DFT results

compound & symmetry & case & theory & calculated minimum vertical band gap [eV] \\
\hline
Ga2AlAs2Sb & Imm2 & -2.25% uniaxial strain along [100], other dimensions held & GGA-PBEsol & 0.372 \\